First-principles data

When the ligand transfer F* + In(CH3)3 → CH3* + InF(CH3)2, which hands CH3 to a top Hf atom (originally bonded to 6 F) on glassy HfF4 (cell area 1.39 nm²) is calculated with r2SCAN+rVV10 (remark: one site of one small amorphous model), the equilibrium length of the newly formed C-Hf bond in the optimized product structure is 2.17 Å.